Simulation summary

According to PBEsol on r2SCAN geometries, the CTB on (111) in aluminum nitride [F-43m] (rotational twin) (remark: not checked against measurements) has a fault energy of -77.2 mJ/m².

At the r2SCAN on r2SCAN+rVV10 geometries level, the reaction B-N + HF → B-F + H-N of one molecule with one B-N bond in Si28B24N54C8H10 model of amorphous SiBCN with 8 at.% hydrogen (at one 1.45 Å bond picked for a low transition state and for a low product, with the attacked B bonded to 3 N, and the leaving N to 1 H and 2 B at angles of 104° and 118° to the bond) (remark: the same calculation in r2SCAN+rVV10 missed its lab check on reaction energies; the glass is a bond-switching model; this glass's gap and easiest reactions may be those of defects; the attacked bond doesn't fully break) shows a reaction energy (from the free gas and the empty glass, negative if favourable) of -2.56 eV.